[DFT-PBEsol] TaNbAs2O10 in Amm2, on the lattice of TaNbV2O10: static dielectric constant ε0 = 17.0
[GFN1-xTB (tight binding)] AlB4N5 in #44, +2% biaxial strain in the (001) plane: strain energy Es = 9.614 meV atom⁻¹, direction-averaged in-plane stress σip (positive for tension) = 10.90 GPa
[DFT-PBEsol] CaRhO6I in #149 (remark: without LO-TO splitting): highest phonon wavenumber at q = 0 (without LO–TO splitting) = 655 cm⁻¹
[DFT (LDA)] Sn3S4Se2 in C2/m, -1.5% uniaxial strain along [010]: volume per atom = 22.6 Å³/atom
[MACE-MPA-0 (machine-learned potential)] Hf3WAl2 in #164 (remark: without LO-TO splitting): highest phonon wavenumber at q = 0 (without LO–TO splitting) = 287 cm⁻¹
[MACE-MPA-0 (machine-learned potential)] MoW2H3 in Cmcm: transverse sound velocity vt of the polycrystalline aggregate = 2.868 km s⁻¹, elastic Debye temperature θD = 463.1 K
[vdW-DF3-opt2] TiZrSnSe6 in #146: volume per atom = 24.5 Å³/atom
[DFT-HSE06] GeSn2Te2Se in #5: computed lowest direct band-gap energy E_dir = 0.334 eV
[DFT (LDA)] Hf2TiS5Se in #8 (remark: doubtful: it includes the strain energy of another functional's geometry): ΔEf = -1.54 eV atom⁻¹
[DFT-PBEsol] Nb3V2Cr in #10: density of states within about 0.4 eV of the Fermi energy = 1.396 states/eV per atom
[r²SCAN+SOC] LaAuGa in #44: ΔEf = -0.93 eV atom⁻¹
[HISS] Ta2NbSi in #40: computed VBM–CBM gap = 0.00 eV
[DFT-HSE06] ordered TiGe0.5Si1.5 in #129 (remark: doubtful: it includes the strain energy of another functional's geometry): ΔEf = -0.30 eV atom⁻¹
[rigid-ion Morse (force field)] ordered Sr0.2Ca0.8O in #12, +0.8% biaxial strain in the (001) plane: volume per atom = 14.4 Å³/atom
[DFT (LDA)] MgPb2Se3 in #164, +2.4% biaxial strain in the (0001) plane, other dimensions held: average electron effective mass = 0.12 m0
[PET-MAD-S 1.6 (machine-learned potential)] Ra2LaMoO6 in #225: polycrystalline longitudinal sound velocity = 5.013 km s⁻¹, transverse sound velocity vt of the polycrystalline aggregate = 2.956 km s⁻¹, elastic Debye temperature θD = 383.5 K
[DFT-HSE06] MgY2ScO in #123: density of states within about 0.2 eV of the Fermi energy = 0.665 states/eV per atom
[DFT-PBEsol] In3BN2P2 in #156: density of states within about 0.2 eV of the Fermi energy = 0.103 states/eV per atom
[DFT-PBEsol] Ag2HgSnS2Se2 in #42: lowest optical-branch frequency at the BZ center (negative for an imaginary mode) = 19.45 cm⁻¹, mean κ_lat (T = 300 K) = 0.612 W m-1 K-1, direction-averaged lattice contribution to the thermal conductivity at 300 K with every element isotopically pure = 0.613 W m-1 K-1
[DFT-HSE06] TiIrP in P-62m: volume per atom = 13.7 Å³/atom
[DFT-PBEsol] SrMgPdZn in #160: direction-averaged ρλ = 12.81 10⁻¹⁶ Ω m², in-plane ρ0 × λ (⊥ c) = 10.75 10⁻¹⁶ Ω m², out-of-plane (c-axis) ρλ product = 20.76 10⁻¹⁶ Ω m², Poisson's ratio (Hill) = 0.309, polycrystalline longitudinal sound velocity = 3.720 km s⁻¹, transverse sound velocity vt of the polycrystalline aggregate = 1.956 km s⁻¹
[SevenNet-l3i5 (machine-learned potential)] Mn6N in #162, +0.8% biaxial strain in the (0001) plane (remark: without LO-TO splitting): highest phonon wavenumber at q = 0 (without LO–TO splitting) = 742 cm⁻¹
[DFT-PBEsol] Ag2InAlS2Se2 in #5: ΔEf = -0.53 eV atom⁻¹
[DFT-PBEsol] ZnIn2GeO6 in #146: volume per atom = 11.2 Å³/atom